Simulation summary

With r²SCAN+rVV10, we obtain for a cubic strontium titanate (100)/rhombohedral Ba3Nb2O8(01-12) stack a work of separation of 1.25 J/m², a shortest distance across of 1.92 Å and an interface dipole of 0.933 eV.
With r²SCAN+rVV10, we obtain for a cubic titanium carbide (100)/hcp lutetium(0001) stack a work of separation of 3.16 J/m², a shortest distance across of 2.35 Å and a contact potential of 1.03 eV.
Calculations on a tin selenide (100) [Pnma]/orthorhombic BaCu2Se2(101) stack, lattice match 2 with r²SCAN+rVV10 yield a work of separation of 0.563 J/m², a shortest distance across of 2.41 Å and an interface dipole of -0.681 eV.
With r²SCAN+rVV10, we obtain for Fm-3m LiCl(100) on R-3m CsICl2(12-32) a work of separation of 0.165 J/m², a shortest distance across of 2.53 Å and an interface dipole of 0.141 eV.
With r²SCAN+rVV10, we obtain for a fluorite calcium fluoride (111)/orthorhombic barium zinc oxysulfide (001) stack a work of separation of 0.318 J/m², a shortest distance across of 2.52 Å and an interface dipole of -0.593 eV.
Calculations on an orthorhombic strontium pyroniobate (010)/tetragonal bismuth oxyselenide (103) stack with r²SCAN+rVV10 yield a work of separation of 0.612 J/m², a shortest distance across of 2.32 Å and an interface dipole of -0.0209 eV.
With r²SCAN+rVV10, we obtain for Pnma MoO3(100) on I4/m Ga2Te5(101) a work of separation of 0.197 J/m², a shortest distance across of 2.12 Å and an interface dipole of 0.986 eV.
Calculations on a tetragonal zinc tin phosphide (100)/tetragonal Sr4As2O(001) stack with r²SCAN+rVV10 yield a work of separation of 0.719 J/m², a shortest distance across of 2.26 Å and an interface dipole of 1.92 eV.
With r²SCAN+rVV10, we obtain for Im-3m Mo(110) on P42/mbc SeO2(100) (remark: this method failed a lab check: work of separation) a work of separation of 4.42 J/m².
Calculations on a trigonal magnesium iodide (0001)/cubic strontium fluoride (111) stack with r²SCAN+rVV10 yield a work of separation of 0.236 J/m², a shortest distance across of 3.67 Å and an interface dipole of -0.137 eV.
With r²SCAN+rVV10, we obtain for a cubic sodium chloride (110)/monoclinic strontium metaniobate (010) stack, lattice match 2 a work of separation of 0.763 J/m², a shortest distance across of 2.28 Å and an interface dipole of 0.190 eV.
Calculations on Fm-3m Al(100) on P63mc MgTe(10-10), fit 3 with r²SCAN+rVV10 (remark: this method failed a lab check: work of separation) yield a work of separation of 0.548 J/m².